Task: estimate the r²SCAN result for tin-site indium (In_Sn) (next to 3 Pd and 3 Rh) in Sn2PdRh3La2 [P3m1] (1/8 substitution).
Answer: lattice parameter a 4.553 angstrom, c-axis length 9.537 angstrom, average of the 6 shortest interatomic distances from the doping site 2.736 angstrom and atomic volume change ΔΩ/Ω0 -0.004 %

Q: What does r²SCAN give for Au substituting for Co in CsCl-type CoSi [Pm-3m] (1 in 16)?
A: The substitutional energy is 4.01 eV.

Task: estimate the SOGGA result for titanium-site platinum (Pt_Ti) (12-fold site) in Ti5Te4 [I4/m] (1/15 substitution).
Answer: electronic DOS in a window of about ±0.4 eV centered on the Fermi energy 0.891 states/eV per atom

Q: What does r2SCAN+D3(BJ) give for Ti7AgZn6O21 [P1] (small pair separation)?
A: The binding energy Eb of the defect pair (negative for attraction) is -0.285 eV.

Q: What does r²SCAN give for Pt2CoCr [I4/mmm] (remark: not the ground state)?
A: The lattice parameter a is 3.850 angstrom, the c-axis length is 7.458 angstrom, the theoretical density is 15.06 g/cm^3, the mean NN distance is 2.680 angstrom and the shortest nearest-neighbor distance is 2.680 angstrom.

Q: What does HSE give for a (100)-oriented NiLaSiN surface [P4/nmm] (9.5 Å slab) (remark: doubtful: it includes the strain energy of another functional's geometry)?
A: The specific surface energy is 1.53 J m-2.

Task: estimate the r²SCAN result for Hg4Mg2SeS5 [P1].
Answer: heat of formation -0.68 eV/atom

Task: estimate the PET-OMAD-S (machine-learned potential) result for a (001)-oriented indium(II) iodide surface [Pnna] (11.0 Å slab).
Answer: specific surface energy 0.04 J m-2

Task: estimate the GGA-PBEsol result for a (001)-oriented FeNaGe2O6 pyroxene surface (7.9 Å slab) (remark: not the ground state).
Answer: specific surface energy 1.03 J m-2

Q: What does HSE give for a neutral C vacancy (site 2 of 3) in Si6C5Ge [C222] (72-atom cell)?
A: The calculated largest Eg near the Fermi energy is 0.668 eV and the calculated energy separation between the highest filled and lowest empty states is 0.668 eV.

Q: What does r2SCAN+D3(BJ)-ATM give for a neutral magnesium-site vacancy (V_Mg) in ZnCdMgS3 [Cm] (36 atoms/cell)?
A: The net spin magnetisation per cell is 1.992 μB and the largest local spin magnetic moment μ_spin is 0.315 μB.

Task: estimate the PBEsol+DMFT result for MgAgAs-type PtTiGe.
Answer: maximum PM-phase persistent d-shell moment 0.051 μB and largest instantaneous d-shell magnetic moment 1.558 μB